Q: What does PBEsol give for a two-dimensional structure of Mo3S4Te2 (uniaxial strain of -0.8% parallel to the shortest primitive vector)?
A: The total energy per atom referenced to zero strain is 0.833 meV/atom and the 2D uniaxial stress σ (positive in tension) is -0.973 N/m.

Q: What does r2SCAN give for trigonal Al3PAsSb (No. 156) (-1.5% (0001) biaxial strain)?
A: The total energy per atom referenced to zero strain is 5.496 meV/atom and the average in-plane normal stress (+ tensile, − compressive) is -2.481 GPa.

Task: estimate the PBEsol+D3(BJ)-ATM result for cubic thorium(IV) oxide (No. 225) ((001) in-plane biaxial strain of +2%, no out-of-plane cell relaxation).
Answer: total energy per atom referenced to zero strain 17.05 meV/atom and average in-plane normal stress (+ tensile, − compressive) 9.293 GPa

Q: What does PBEsol give for trigonal ordered Ge0.75Si0.25 (No. 156) (+3.6% shear, axes [1-100] and [0001])?
A: The total energy per atom referenced to zero strain is 3.495 meV/atom and the shear stress τ is 1.432 GPa.